First-principles data

| crystal | system | method | remark | result |
|---|---|---|---|---|
| amorphous phase of In-Ga-Zn-O with 1:4:1 cation stoichiometry | O atom (bonded to 1 Ga and 2 Zn; 2.76 Å from the defect) at an O vacancy holding two H (charge +2; as one H on metal and a hydroxyl; the missing O was bonded to 3 Ga; nearest metals Ga at 1.5 Å, Zn at 2.9 Å, Ga at 3.0 Å, Ga at 3.0 Å and Ga at 3.0 Å) | LAK on r²SCAN geometries | such values missed their lab check; a learned potential made the glass; includes a lasting rearrangement of the glass | ¹⁷O quadrupole coupling constant (C_Q) 4.61 MHz |
| Ga2O3 with an amorphous structure | O atom (bonded to 3 Ga at 1.80 to 1.95 Å), defect-free quenched configuration #7 | r²SCAN | such values missed their lab check; a learned potential made the glass; the sign means little, as η is near 1 | ¹⁷O quadrupole coupling constant (C_Q) 4.79 MHz; electric field gradient asymmetry parameter 0.93 |
| amorphous In-Ga-O with In:Ga = 2:1 | O atom (bonded to 2 In and 2 Ga; to 3 In and 2 Ga without the defect; 3.50 Å from the defect) at an O vacancy holding one H (charge +1; as H on metal; the missing O was bonded to 2 In and 2 Ga; nearest metals Ga at 1.8 Å, Ga at 2.6 Å, In at 2.7 Å, Ga at 3.5 Å and Ga at 3.5 Å) | LAK on r²SCAN geometries | such values missed their lab check; a learned potential made the glass; includes a lasting rearrangement of the glass | ¹⁷O quadrupole coupling constant (C_Q) -3.60 MHz |
| amorphous phase of In-Ga-Zn-O with 1:2:1 cation stoichiometry | O atom (bonded to 1 In, 1 Ga and 1 Zn; 3.94 Å from the defect) at interstitial H (charge +1; as a hydroxyl; nearest metals Ga at 2.4 Å, Ga at 2.5 Å, Zn at 2.9 Å, In at 3.1 Å and Ga at 3.2 Å) | HSE06 on r²SCAN geometries | such values missed their lab check; a learned potential made the glass; the sign means little, as η is near 1 | ¹⁷O quadrupole coupling constant (C_Q) 5.58 MHz |